First-principles data

At the HSE06 level, hexagonal vanadium monoxide (VO) in P6₃/mmc, no. 194 shows a largest local moment of 2.10 Bohr magnetons, a μ_0M_s of 0.00 T and an energy by which FM order is favored over the best competing order of -641 meV per magnetic atom.
According to r²SCAN+U, monoclinic CuNi(SeO₃)₂ in P2₁/c, no. 14 (remark: the magnetic order is undecided) has a largest local moment of 1.71 Bohr magnetons, a μ_0M_s of 0.10 T and an energy by which FM order is favored over the best competing order of -7 meV per magnetic atom.
At the r²SCAN level, orthorhombic KCuCo₂Se₃ in Fmmm, no. 69 shows a largest local moment of 2.06 Bohr magnetons, a μ_0M_s of 0.00 T and an energy by which FM order is favored over the best competing order of -7 meV per magnetic atom.
According to r²SCAN, orthorhombic YFe₂SiC in Cmcm, no. 63 has a largest local moment of 1.85 Bohr magnetons, a μ_0M_s of 0.00 T, a Fermi-level spin polarization magnitude of 0.0 % and an energy by which FM order is favored over the best competing order of -119 meV per magnetic atom.